Simulation summary

Calculations on Co5NiO8 (R3m) with r2SCAN yield a net magnetic moment of 0.07 μB/atom.
With TM, we obtain for PtCo5Ni4 (P3m1) a net magnetic moment of 1.13 μB/atom.
With BEEF-vdW, we obtain for UNiSb2 (P4/nmm) (remark: not the ground state) a net magnetic moment of 0.51 μB/atom.
With BEEF-vdW, we obtain for Ba6Ni5O15 (R32) (under an applied pressure of 3 GPa) a net magnetic moment of 0.08 μB/atom.
Calculations on Co4Au (I4/m) (spin-polarized, FM) with r2SCAN yield a net magnetic moment of 1.51 μB/atom.
Calculations on Cr2MoAu12 (I4/m) with r2SCAN yield a net magnetic moment of 0.68 μB/atom.
With BEEF-vdW, we obtain for Y2CoCrO6 (R-3) (on the lattice of La2CoCrO6) a net magnetic moment of 0.30 μB/atom.
With r2SCAN, we obtain for Fe3Al2 (Fdd2) (under biaxial strain of -0.8% in the (010) plane) a net magnetic moment of 1.40 μB/atom.
Calculations on MnHgBr2 (C2/m) (with the lattice vectors of MnHgCl2) with HSE06 yield a net magnetic moment of 0.00 μB/atom.
Calculations on C12H36Br2P4Tc (I-42m) (under an applied pressure of 3 GPa) with PBEsol yield a net magnetic moment of 0.02 μB/atom.
Calculations on Co4N (Pm-3m) with WC yield a net magnetic moment of 1.23 μB/atom.
Calculations on HfVO4 (C2/m) with optB88-vdW yield a net magnetic moment of 0.17 μB/atom.
Calculations on FeCo7 (Fmmm) with r2SCAN yield a net magnetic moment of 1.93 μB/atom.
With r2SCAN, we obtain for Ru2CoPt4Ti (P4/mmm) (remark: not the ground state) a net magnetic moment of 0.55 μB/atom.
With WC, we obtain for Mn4CoAl5 (P4/mmm) (+0.5% biaxial strain in the (001) plane) a net magnetic moment of 0.93 μB/atom.
With r2SCAN, we obtain for Co5Pd4Ni (P3m1) (under uniaxial strain of +2% in the [1-100] direction, other dimensions fixed) a net magnetic moment of 1.17 μB/atom.